First-principles data

zinc-blende ZnS(110) with mixed molecular and dissociated H2S, one per top Zn, one third as SH and H, surface S atom (bonded to H, and to 2 O of the adsorbate; 0.9 Å above the adsorbate-free surface's top heavy atom) beside reacted O3 (split into HO2 (with H from the slab, on S) and HOS (with SH from the slab, on Zn)), adsorbed at an areal density of 0.82/nm²; r2SCAN+rVV10 (remark: the surface is metastable, as it has a lower form; other products may be lower); length of the S–H bond: 1.38 Å; shortest S–O bond length to the adsorbate: 1.50 Å; length of the longest sulfur–oxygen bond to the adsorbed species: 1.60 Å